Simulation summary

Formula	Space group	System	expt.	Functional	Formation enthalpy [eV/atom]
Ti8Sb	I4/mmm	-	-	r²SCAN	-0.15
ZrCu5B2	Immm	-	-	r²SCAN	-0.09
Y4Rh9Si5	R-3m	-	-	r²SCAN	-1.08
PtSbTe	Pbca, orthorhombic	-	-	r²SCAN+rVV10	-0.40
YFeGe2O7	C2/m, monoclinic	-	-	r²SCAN+U	-2.36
Bi2NiMnO6	C2/c, monoclinic	-	-	r²SCAN+U+rVV10	-1.52
Sr16Sc7GaW8O48	P-1	-	-	r²SCAN+U	-3.12
ScAsTe	Pnma, orthorhombic	-	-	HSE	-1.11
Cd3ZnS4	P-43m	-	-	HSE	-0.81
CsMo3Cl7	P-31c, trigonal	-	-	r²SCAN+U+rVV10	-1.14
Fe5Ga3Sn2	Cmcm, orthorhombic	-	-	r²SCAN	0.03
CuAu5Si	P4/mmm	-	-	r²SCAN	0.00
PuAg2	P6/mmm	-	-	r²SCAN	-0.16
Hf2TlC	P63/mmc	-	-	r²SCAN	-0.72
LaI4	P-1	-	-	r²SCAN+rVV10	-1.39
CrSi2-type NbGe2	-	spin-unpolarized	NbGe2 (P6222): formation enthalpy -20.8 kcal/mol (298 K)	r²SCAN	-0.33
LiAg15Al16Se8S24	P1	-	-	r²SCANh	-0.94
Ti2WGa	P4/mmm, tetragonal	-	-	r²SCAN+rVV10	-0.35
CsCl-type PdBe	-	-	-	r²SCAN	-0.58
HfMoMn	Imma, orthorhombic	-	-	r²SCAN	-0.14
Ga2Al2GeO8	C2/m	-	-	r²SCAN	-2.50
In2MoO6	P42/mnm, tetragonal	-	-	r²SCAN+rVV10	-1.95
Co6Ga5Ge	Cmmm, orthorhombic	-	-	r²SCAN	-0.15
Sr2VN3	C2/c, monoclinic	-	-	r²SCANh	-1.36